First-principles data

HgPdCs2Br6 in I4/mmm, #139, -1% uniaxial strain along [100] by PBEsol -> calculated minimum direct band gap 0.808 eV
Sn3Ge2Si7 in P3m1, #156 by r2SCAN+SOC -> calculated minimum direct band gap 0.256 eV
CaCdNb4O12 in C2/m, -1.5% uniaxial strain along [010] by MS-B86bl -> calculated minimum direct band gap 3.632 eV
C6H2Br2N2O in P2_12_12_1, #19, at 3 GPa by SOGGA11 -> calculated minimum direct band gap 1.868 eV